Simulation summary

| Formula | Symmetry | lab value | Method | Result |
|---|---|---|---|---|
| ordered Hf<sub>0.5</sub>Ti<sub>0.5</sub>O<sub>2</sub> | P2<sub>1</sub>2<sub>1</sub>2 | Hf0.5Ti0.5O2 (orthorhombic, Pbcn): optical gap 3.42 eV (film, annealed, indirect allowed transition, XPS Hf:Ti 0.38:0.62, optical absorption) | hybrid DFT (HSE06) | calculated least direct gap 4.34 eV; calculated band gap with spin-orbit coupling 4.34 eV |
| LiVP<sub>2</sub>Se<sub>6</sub> | C2 | - | DFT (r2SCAN) | calculated least direct gap 0.34 eV |